First-principles data

orthorhombic CoYCsSe3 [Cmcm] by r2SCAN+rVV10 → magnetization M 0.00 μB/atom
YbIrSb [Pnma] by r2SCAN → magnetization M 0.09 μB/atom